Task: estimate the r2SCAN with spin–orbit coupling result for Ca2Mg2As2O [I4/mmm].
Answer: undoped Seebeck coefficient (a, 900 K) -389 μV/K and undoped Seebeck coefficient (c, 900 K) -149 μV/K

Q: What does r2SCAN with spin–orbit coupling give for Ba2ZnUO6 [Fm-3m]?
A: The undoped Seebeck coefficient with scattering by density of states (900 K) is 958 μV/K.

Q: What does HSE06 with spin–orbit coupling give for the lanthanum magnesium copper phosphide LaMgCuP2 [P3m1, No. 156]?
A: The undoped Seebeck coefficient (a, 600 K) is 33 μV/K, the undoped Seebeck coefficient (a, 900 K) is -18 μV/K, the undoped Seebeck coefficient (c, 600 K) is 102 μV/K and the undoped Seebeck coefficient (c, 900 K) is 192 μV/K.

Task: estimate the DFT (r2SCAN) result for the zinc titanium niobium oxide ZnTiNb2O8 [P2, No. 3] (temp. 300 K).
Answer: median speed (heat carriers along the worst direction) 2.0 km/s and median lifetime (heat carriers along the worst direction) 4.7 ps

Q: What does DFT (r2SCAN) give for ThOS [P4/nmm, No. 129] (temp. 600 K)?
A: The lattice thermal conductivity (a) is 5.7 W/(m K), the lattice thermal conductivity (b) is 5.7 W/(m K) and the lattice thermal conductivity (c) is 3.3 W/(m K).

Q: What does DFT (r2SCAN) give for the calcium tantalum tungsten nitride Ca2TaWN5 [Cmc2_1, No. 36]?
A: The strongest infrared line is 744 cm-1, the strongest infrared line's intensity is 2080 km/mol, the total infrared intensity is 13860 km/mol and the highest polar longitudinal frequency is 939 cm-1.

Q: What does DFT (r2SCAN) give for Y3Rh2AgIn3 intermetallic [P-62m, No. 189]?
A: The resistivity at 300 K (a) is 47 μΩ cm and the resistivity at 300 K (c) is 21 μΩ cm.

Task: estimate the r2SCAN+rVV10 result for Ba4Sb2O [I4mm, No. 107] (temp. 300 K).
Answer: lattice thermal conductivity within one 100 nm grain (a) 1.1 W/(m K), lattice thermal conductivity within one 100 nm grain (b) 1.1 W/(m K) and lattice thermal conductivity within one 100 nm grain (c) 0.63 W/(m K)

Q: What does DFT (r2SCAN) give for Sc4C3 [I-43d]?
A: The rms displacement along one axis (C, 0 K) is 6.1 pm, the rms displacement along one axis (C, 300 K) is 8.3 pm, the rms displacement along one axis (Sc, 0 K) is 4.1 pm and the rms displacement along one axis (Sc, 300 K) is 6.6 pm.

Q: What does DFT (r2SCAN) give for GeTa2O6 [Cc, No. 9]?
A: The powder d is 3.65 pm/V, the largest d with pump and harmonic polarised alike is 8.54 pm/V and the Miller ratio is 0.047 pm/V.

Task: estimate the r2SCAN with spin–orbit coupling result for the titanium nickel bismuth antimonide Ti3Ni4Bi2Sb2 [I-42m, No. 121] (remark: The undoped crystal's own electrons and holes change the coefficient by 10 μV/K or more up to 10¹⁹ per cm³ at 600 K and up to 10²⁰ at 900 K, and the second set's often at heavier doping and lower temperature too. Those values, of which some even have their sign reversed, hang on the gap, and on giving electrons and holes the same relaxation time. HSE06 gives these bands a gap of 0.63 eV).
Answer: undoped Seebeck coefficient (300 K) 171 μV/K, undoped Seebeck coefficient (600 K) 26 μV/K and undoped Seebeck coefficient (900 K) -37 μV/K

Q: What does r2SCAN+U give for the strontium yttrium cobalt oxide Sr3YCoO6 [R-3c, No. 167] (temp. 600 K)?
A: The lattice thermal conductivity within one 100 nm grain (a) is 2.6 W/(m K), the lattice thermal conductivity within one 100 nm grain (b) is 2.6 W/(m K) and the lattice thermal conductivity within one 100 nm grain (c) is 4.0 W/(m K).